## Tl2Ge3S4 (P-3m1, no. 164), orbitals: Ge S Tl
r2SCAN+rVV10 results
Tl p-projected share of the highest occupied states of the isolated monolayer: 12 %
monolayer CBM Ge(s) fraction: 0.00 %
proportion of germanium p states at the bottom of the conduction band of a free-standing single layer: 25 %
monolayer CBM S(s) fraction: 17 %
proportion of sulfur p states at the bottom of the conduction band of a free-standing single layer: 2 %
monolayer CBM Tl(s) fraction: 0.00 %